Computed values

When Li on the Al site adjacent to Sc on the Al site in AlN (charge +1, spin 3/2, about Cs symmetry, nucleus: N with 3 Al at 1.89 to 1.92 Å and 1 Li at 2.07 Å, 3.53 Å from the atom with the most spin, mean of 2 alike) is calculated with r2SCAN on HSE06 geometries (remark: in a test radical the isotropic part was over 25% off the all-electron value), the a_iso(¹⁴N) is 12.8 MHz and the nitrogen-14 anisotropic hyperfine parameter (A∥ − a)/2 is 10.6 MHz.